Computed values

reaction Mo((CH<sub>3</sub>)<sub>3</sub>CN)2(N(CH<sub>3</sub>)<sub>2</sub>)2* → Mo((CH<sub>3</sub>)<sub>3</sub>CN)(N(CH<sub>3</sub>)<sub>2</sub>)2* + (CH<sub>3</sub>)<sub>3</sub>CN* on Mo(321) precovered with 7.8 O per nm², periodic surface cell of 1.67 square nanometres / harmonic transition-state theory on r2SCAN+rVV10//rev-vdW-DF2 (remark: the same calculation in rev-vdW-DF2 missed its lab check on clean surfaces' barriers; the layer rearranges into a higher form than its reference, and a lower one may exist; it may split as it lands; may be too fast, as any rise to the separated fragments isn't counted) / log10 k<sub>f</sub>(200 °C) in s⁻¹ 8.0 / log10 k<sub>f</sub>(300 °C) in s⁻¹ 9.1 / log10 k<sub>f</sub>(400 °C) in s⁻¹ 9.9
adsorbate-free cubic-phase TaN(100) with structural distortion, Cl atom (bonded to W, and to Ta of the surface; Cl-W 2.51 Å, Cl-surface Ta 2.46 Å; one of 2 alike) of intact adsorbed WCl5, 0.65 nm⁻² coverage / RPBE ΔSCF on r2SCAN+rVV10 geometries (remark: its lab check passed, but had no case like this; the thin slab distorts; the surface is metastable, as it has a lower form; the slab is probably too thin, so it may be 0.4 eV off) / Cl 2p3/2 BE (vs. E<sub>F</sub>, one-point calibration to experiment) 199.26 eV
zircon-type ZrSiO<sub>4</sub>, vacancy on the O sublattice, M<sub>tot</sub> = 1 μ_B at q = -1, M<sub>tot</sub> = 0 μ_B at q = -2, metastable state at q = -1 / r2SCAN + one-dimensional multiphonon theory with HSE06 coupling (remark: the spin is unsure; a lower electronic state was found; the repulsion is overstated; such values missed their lab check badly, and real capture can be far faster) / σ<sub>n</sub> (direct multiphonon, 300 K, q = -1) 1.8e-21 cm²
amorphous InGaZnO_x (In/Ga/Zn molar ratio 2/1/2), O atom (neighbours Ga at 2.04 Å (which has 5 O), In at 2.21 Å (6 O), In at 2.27 Å (6 O), In at 2.29 Å (6 O)), undefected host, quenched structure no. 7 / LAK ΔSCF on r2SCAN geometries (remark: not checked against measurements; a learned potential made the glass) / O 1s core-level binding energy shift relative to the O average in the defect-free film -0.56 eV
O vacancy near the interface of nitrided SiO2 on 4H-SiC(11-20), 5.3 Å from interface 1 in a-SiO<sub>2</sub>, coordinated by 2 Si / r2SCAN meta-GGA (remark: one site in one model; one charge is only metastable; the same calculation in HSE06 missed its lab check) / trap energy E<sub>T</sub> − E<sub>V</sub> for the +2/+1 transition, with E<sub>V</sub> of 4H-SiC -0.46 eV / trap energy E<sub>T</sub> − E<sub>V</sub> for the +2/0 transition, with E<sub>V</sub> of 4H-SiC -0.87 eV / trap energy E<sub>T</sub> − E<sub>V</sub> for the +1/0 transition, with E<sub>V</sub> of 4H-SiC -1.28 eV
4H-silicon carbide, S substituting for C adjacent to vanadium substituting for Si, 4H polytype, charge +1, spin 1, on the quasi-cubic site of C and the quasi-cubic site of Si, about C3v symmetry, nucleus: V with 4 C at 1.98 to 2.48 Å and 1 S at 2.31 Å, part of the defect and with the most spin / HSE06 hybrid DFT (remark: transition-metal guests' couplings missed their lab check; the orbital term is left out, and may be large) / A(⁵¹V) principal value (smallest in magnitude) -11.7 MHz / principal ⁵¹V hyperfine coupling constant of intermediate magnitude -136 MHz / ⁵¹V principal hyperfine parameter A<sub>ii</sub> of greatest magnitude -136 MHz / isotropic hyperfine coupling of vanadium-51 due to core polarisation -220 MHz
amorphous InGaZnO_x (In/Ga/Zn molar ratio 3/1/2), O atom (of a hydroxyl; neighbours Ga at 1.86 Å (which has 5 O), In at 2.11 Å (6 O); H at 1.015 Å; 1.01 Å from the defect) at interstitial H (charge +1; as a hydroxyl; nearest metals Ga at 2.3 Å, In at 2.7 Å, In at 2.7 Å, In at 2.9 Å and In at 2.9 Å), 1 eV line broadening, absolute energy scale set by the measured peak of ZnO / r2SCAN with a full core hole (remark: such values missed their lab check; a learned potential made the glass; includes a lasting rearrangement of the glass) / E<sub>onset</sub> (O K-edge, σ = 0.25 Mb) 533.44 eV / O K-edge XAS centroid (528–548 eV) 540.17 eV / X-ray absorption peak energy E<sub>p</sub> (O K edge, 1st of 2 peaks) 540.1 eV / O K-edge XAS peak position (peak 2 of 2) 545.6 eV
amorphous InZnO_x (In/Zn = 1/5), O atom (bonded to 1 In and 3 Zn; 2.54 Å from the defect) at an O vacancy holding one H (charge +1; as H on metal; the missing O was bonded to 1 In and 3 Zn; nearest metals Zn at 2.1 Å, Zn at 2.2 Å, Zn at 2.4 Å, In at 2.4 Å and Zn at 3.1 Å) / r2SCAN meta-GGA (remark: such values missed their lab check; a learned potential made the glass) / nuclear quadrupole coupling constant C_Q of ¹⁷O -1.61 MHz / asymmetry η<sub>Q</sub> of the quadrupole coupling tensor 0.67
cleavage of HCHO* into HCO* and H* on the Al/Cu-terminated (101) surface of θ-phase CuAl<sub>2</sub> / harmonic transition-state theory on rev-vdW-DF2 (remark: this method missed its lab check on barriers; the surface itself rearranges) / log10 k<sub>b</sub> (s⁻¹ per site, unit coverages) at 300 °C 8.9
Si2CN4 in Aea2, Pd on Si's site / r2SCAN with HSE06 band edges (remark: such peaks were too low in GaN) / free-to-bound emission peak (radiative hole capture, initial q = -2) 2.65 eV
a-Al<sub>3</sub>O<sub>3</sub>N, one N2 molecule, at one cell's bottleneck, in a ring of 5 Al, 1 N and 4 O atoms, centred 0.92 Å from the nearest atom of the undisturbed glass, closest contact N to O 2.19 Å / PBE0-D3(BJ) on r2SCAN+rVV10 geometries (remark: not checked against measurements; a learned potential made the glass; bonds of the glass change; for the intact gas, which may also react with the glass; the gas is partly an ion, which semilocal DFT favours; one of the path's saddles is unconfirmed, so the barrier may be too low) / permeation barrier (highest point on the lowest-barrier path through the glass, relative to the free gas) 4.30 eV / activation energy for diffusion, from the most stable site to the top of the easiest path through the glass 2.67 eV
2H-tungsten diselenide in P6<sub>3</sub>/mmc, #194, Cl substituting for Se adjacent to Mo substituting for W, 2H polytype, at the measured lattice, charge +1, atom: Se with 2 W at 2.52 Å, 1 Mo at 2.53 Å and 1 Cl at 3.24 Å, 2.5 Å from the defect / HSE06 ΔSCF on r2SCAN geometries (remark: such values missed their lab check, which had only other elements) / binding-energy shift of the Se 3d photoemission peak from its position in the defect-free material 0.41 eV